First-principles data

We ran the RPA on a second structure type (on r²SCAN's orbitals) on half-Heusler YPdBi (F-43m) and found that its RPA total energy of the ZrBeSi-type polymorph relative to this structure is 191 meV/atom and its magnitude of the RPA energy difference from the ZrBeSi-type phase is 191 meV/atom.